{"compound": "gas-phase dissociation MoCl(PMe3) → Mo(PMe3) + Cl", "method": "CCSD(T)//ωB97X-D3(BJ)", "remark": "not checked against measurements; a ground state's spin is unsure", "0 K bond dissociation energy [eV]": 5.01}